| compound | space group | method | result |
|---|---|---|---|
| GaNi3La2 | P63/mmc, #194 | r2SCAN | volume magnetization μ0M 0.029 T; spin polarisation P(EF) -18 % |
| CaNiCoO(PO4)2 | Pm | r2SCAN+U | volume magnetization μ0M 0.036 T |
| Cu3BiO4 | Pm-3n, #223 | r2SCAN+U | volume magnetization μ0M 0.25 T; spin polarisation P(EF) -100 % |
| Bi3Sr5Ba2O2 | I4/mmm, #139 | r2SCAN+rVV10 | volume magnetization μ0M 0.025 T; spin polarisation P(EF) 69 % |
| MnFe6Ga6 | Immm | r2SCAN | volume magnetization μ0M 1.11 T; spin polarisation P(EF) 37 % |
| V2Zr | P63/mmc, #194 | r2SCAN | volume magnetization μ0M 0.23 T; spin polarisation P(EF) -16 % |
| Cs3CeY2Te6 | C2/m | r2SCAN+rVV10 | volume magnetization μ0M 0.024 T |
| BiAg2SrF8 | P-1, #2 | r2SCAN | volume magnetization μ0M 0.064 T; spin polarisation P(EF) -100 % |
| LiTi8O16 | P1 | r2SCAN+U | volume magnetization μ0M 0.044 T |
| FeLa3Ge2 | Pnma, #62 | r2SCAN | volume magnetization μ0M 0.078 T; spin polarisation P(EF) -80 % |
| RhMnCaSi2 | I-4m2, #119 | r2SCAN | volume magnetization μ0M 0.39 T; spin polarisation P(EF) 17 % |
| Sr8RhAg2 | C2/m | r2SCAN+rVV10 | volume magnetization μ0M 0.019 T; spin polarisation P(EF) -2 % |
| MoNa2F6 | P42/mnm, #136 | r2SCAN+U | volume magnetization μ0M 0.18 T |
| Pu3NaCs2O12 | R-3m, #166 | r2SCAN+U | volume magnetization μ0M 0.036 T |
| Ru5CrV6 | Immm, #71 | r2SCAN | volume magnetization μ0M 0.23 T; spin polarisation P(EF) 67 % |
| VLiNa2Br6 | R3, #146 | r2SCAN+U+rVV10 | volume magnetization μ0M 0.090 T |